Li3PS4 (space group I-42m), +0.75% biaxial strain in the (110) plane by PBE (remark: doubtful) => me* 1.12 m0
antifluorite Rb2Se (space group Fm-3m) by PBE => ε(0) 6.4
tantalum disilicide (space group I4/mmm, No. 139) by PBEsol => average DOS within approximately ±0.2 eV of the Fermi level 0.276 states/eV per atom, mean magnitude of the group velocity on the Fermi surface 7.645 10⁵ m/s
Zn4SeTe3 (space group P4mm, No. 99) by LDA (remark: without LO-TO splitting) => ω_max(Γ) 237 cm-1
Sn2AsI (space group R-3m, No. 166), at a pressure of 1.5 GPa by LDA => ΔV/V0 -2.943 %
CSi3 (space group P-4m2, No. 115), +4.5% shear deformation between [100] and [001] by PBEsol => calculated Eg 0.00 eV
Cu2AgSn (space group Fm-3m, No. 225) by WC => average volume per atom 15.4 Å^3/atom
ZnAl2S4 (space group Fd-3m), on the lattice of ZnCr2S4 by PBEsol => calculated Eg 2.37 eV; vs measured: unstrained ZnAl2S4 (spinel, Fd-3m): band gap 3.42 eV
Ti4Al2CN (space group P-3m1, No. 164) by LDA => calculated Eg 0.00 eV
MnTe (space group Cmcm) by PBE (remark: doubtful: it includes the strain energy of another functional's geometry) => E_f -0.07 eV/atom; vs measured: MnTe (P63/mmc): formation enthalpy -26.6 kcal/mol (298 K, calorimetry)
PtNiGeSi (space group Pmn21), +2.4% biaxial strain in the (100) plane by LDA => energy difference ΔE with respect to the unstrained lattice 9.309 meV/atom, ⟨σ∥⟩ (tension positive) 4.217 GPa
As2AlB3N6 (space group P3m1) by rev-vdW-DF2 => average volume per atom 10.8 Å^3/atom